Computed values

r2SCAN+rVV10 gives ZrTiWSi2 (space group Cmmm) a calculated electronic band gap of 0.00 eV. r²SCAN gives Pt2Ag5 intermetallic (space group C2/m) a calculated electronic band gap of 0.00 eV. PBEsol gives the Rb2PdF3Cl(110) surface (space group Amm2) (thickness t = 8.9 Å) an electron affinity (EA) of 3.22 eV. MACE-MPA-0 (machine-learned potential) predicts that the strontium silver germanide Sr2AgGe2 (space group C2/m) (remark: without LO-TO splitting) has a highest optical phonon frequency at Γ of 209 1/cm. HSE06 predicts that the (110) surface of Au5AgZn4 (space group P4/mmm) (6.4 Å film) (remark: doubtful: it includes the strain energy of another functional's geometry) has a surface energy of 0.86 J/m^2. r²SCAN gives a Mg-on-Ge substitution (4-fold site) in titanite-type CaGe2O5 (space group C2/c) (doped with 25% magnesium) a net spin magnetization integrated over the cell of 2 Bohr magnetons and a largest on-site spin moment of 0.570 Bohr magnetons. r2SCAN+rVV10 predicts that a neutral missing O atom (1-fold site) in lead titanium oxide PbTiO3 (space group P21/m) (30-atom supercell, referenced to the pure elements) has an energy of formation of 5.14 eV. LDA gives a neutral Cd vacancy (site 4 of 4) in Cd7Se5Te2 (space group I-4m2) (28-atom cell) a calculated largest energy gap near the Fermi level of 0.485 eV and a calculated E_gap (HOMO-LUMO) of 0.485 eV. HSE06 gives an Au-on-Pd substitution (next to 1 In, 6 Pd and 7 Ti) in Ti2Pd3In intermetallic (space group P-3m1) (1 of 18 replaced) an electronic DOS in a window of about ±0.4 eV centered on the Fermi energy of 0.599 states/eV per atom. r²SCAN gives a (001) slab of hafnium titanium nitride HfTiN (space group C2/m) (thickness t = 14.5 Å) an average nearest-neighbour interatomic distance of 2.127 Å, an extent of the slab's atomic coordinates along the surface normal of 12.28 Å and a shortest interatomic contact of 2.051 Å. PBEsol predicts that the (11-20) surface of SrCu2Se2 (space group P-3m1) (10.3 Å film) has an electron affinity (EA) of 2.90 eV. r²SCAN gives a (100) slab of tin telluride SnTe3 (space group P4/nmm) (thickness t = 6.6 Å) an electronic DOS in a window of about ±0.2 eV centered on the Fermi energy of 0.310 states/eV per atom. HSE06 predicts that a Zn-on-B substitution in Ba2SrB2O6 (space group R-3m) (1 of 8 replaced) has a calculated largest energy gap near the Fermi level of 4.527 eV, a calculated E_gap (HOMO-LUMO) of 0.000 eV, a net spin magnetization integrated over the cell of 1 Bohr magnetons and a largest on-site spin moment of 0.218 Bohr magnetons. HSE06 gives a neutral Zn-on-Sc antisite (next to 3 Sc, 1 Y and 12 Zn) in YSc3Zn8 intermetallic (space group P3m1) (periodic cell with 36 atoms) an electronic DOS in a window of about ±0.4 eV centered on the Fermi energy of 0.489 states/eV per atom. PBEsol predicts that a (100) slab of yttrium iron silicide YFeSi (space group P4/nmm) (thickness t = 10.0 Å) has an average nearest-neighbour interatomic distance of 2.439 Å, an extent of the slab's atomic coordinates along the surface normal of 8.032 Å and a shortest interatomic contact of 2.280 Å. PBEsol predicts that the (0001) surface of Mg3Bi2 (space group R-3c) (14.3 Å film) has a calculated lowest direct band-gap energy E_dir of 0.418 eV.